First-principles data

Task: estimate the r2SCAN+rVV10 result for a surface O atom (bonded to H and 3 Y; 0.7 Å below the adsorbate-free surface's top heavy atom) beside reacted acetylacetone (enol) (split into C5H7O2 (on Y) and H (on O)) on hydroxylated cubic bixbyite Y2O3(111) (3.1 bridging OH/nm²) (surface coverage 0.52 nm⁻²) (remark: other products may be lower).
Answer: bond length O-H 0.96 Å, shortest bond length O-Y 2.34 Å and longest bond length O-Y 2.49 Å